Calculated properties

At the GGA-PBEsol level, L12 Ni₃Pt shows an e-ph-limited resistivity at 300 K, minimised over current direction of 3.70 μΩ-cm, a mean spin polarization of the phonon-limited electrical conductivity of 67 %, a magnitude of the mean phonon-limited current spin polarization of 67 % and a maximum spin polarization of the phonon-limited current over all directions of 67 %.